Calculated properties

Calculations on a C atom (in C6H10; bonded to 2 C, and to C of the surface) of reacted 3-hexyne (turned into C7H13 (with CH3 from the slab, on Si)) on CH3-terminated amorphous SiO2 (4.1 Si-CH3 nm⁻²) (coverage 0.69 per nm²) with r2SCAN on r2SCAN+rVV10 geometries (remark: one small patch, and a learned potential made the glass; other products may be lower) yield a ground-state QTAIM charge of C of 0.02 e, a C Bader charge (core-hole state, incl. hole charge) of -1.16 e and a Bader electrons gained by the adsorbate upon core-hole creation (overestimates the charge transfer) of 0.65.

With r2SCAN on r2SCAN+rVV10 geometries, we obtain for a C atom (bonded to 3 H and N; C-N 1.45 Å; one of 4 alike) of intact adsorbed Sn(NMe2)4 on adsorbate-free Ru(0001) (coverage 0.99 per nm²) (remark: partly dissociated, with a bond stretched by over 18%; at best metastable, as a reacted form is lower) a ground-state QTAIM charge of C of 0.32 e, a C Bader charge (core-hole state, incl. hole charge) of -0.78 e, a Bader electrons gained by the adsorbate upon core-hole creation (overestimates the charge transfer) of 0.60 and a spread of the C 1s initial-state shifts across like atoms (highest minus lowest) of 0.21 eV.